formula	space group	case	theory	remark	result	observed
Ga2GeMgN4	I-42m	-	r2SCAN	-	atomic volume 11.5 Å^3/atom	-
Sr5O4	I4/m	(100) surface, 8.2 Å film	HISS+SOC	-	electron affinity χ 1.40 eV	-
BaLaTe2	R-3m	-	PBEsol	without LO-TO splitting	highest Γ-point phonon frequency 141 cm⁻¹	-
2H-TaSe2	P63/mmc	-	r2SCAN	-	average DOS within approximately ±0.4 eV of the Fermi level 0.624 states/eV per atom	-
Ba4BrCd4Cl3P4	R3m	-	LDA	doubtful: it includes the strain energy of another functional's geometry	enthalpy of formation -1.26 eV/atom	-
Bi5S3SbTe6	-	two-dimensional crystal	PBEsol	-	a-axis length 4.204 angstrom; lattice parameter b 11.15 angstrom; height difference Δz between the highest and lowest atoms 7.613 angstrom	-
Mg3Y2	P4/mmm	-	PET-MAD-S 1.6 (machine-learned potential)	without LO-TO splitting	highest Γ-point phonon frequency 230 cm⁻¹	-
CoGeMn	P63/mmc	(10-10) surface, 3.5 Å film	HSE06	-	magnetization M 1.92 μ_B/atom	-
Ag3Br2Cl2	P-1	-	BEEF-vdW	-	average DOS within approximately ±0.4 eV of the Fermi level 0.433 states/eV per atom	-
La4YSn3	I4/mcm	(101) surface, 8.3 Å film	HISS	-	vacuum work function 3.16 eV	-
CsCl-type LuCd	Pm-3m	(110) surface, 12.8 Å film	r2SCAN+SOC	-	average DOS within approximately ±0.2 eV of the Fermi level 0.747 states/eV per atom	-
rutile GeO2	P42/mnm	Mo substituting for Ge, 1 in 16	r2SCAN+D3(BJ)	-	calculated maximum gap around the Fermi energy 0.853 eV; calculated electronic gap between occupied and empty levels 0.529 eV	undoped GeO2 (rutile, P42/mnm): band gap 4.68 eV